DFT results

formula  symmetry  method  energy of mixing from Mg2CuInSe4 and Cd2CuInSe4 in the Cm structure [meV/atom]
MgCdCuInSe4  Cm  r2SCAN+rVV10  0.264